Simulation summary

| Compound | Symmetry | System | Functional | Result |
|---|---|---|---|---|
| rhombohedral SrRuIr2Ga4 | No. 166 | substitutional Au impurity at the Ru site, substitution level 1/4 | r²SCAN | density of electronic states g(E) within roughly 0.4 eV on either side of the Fermi level 0.348 states/eV per atom |
| hexagonal LaAuSi | No. 194 | - | r²SCAN | formation energy from the elements -0.9 eV atom⁻¹ |
| CaCl2-type PtO2(1 0 0) surface | - | t_film = 8.9 Å | r²SCAN+D3(BJ) | γ_surf 2.2 J/m2 |
| wolframite InTaO4 | No. 13 | substitutional Zn impurity at the In site, Zn doping level: 12.5% | OFR2 | total magnetic moment per cell 0.971 Bohr magnetons; max. atomic spin moment ms 0.098 Bohr magnetons |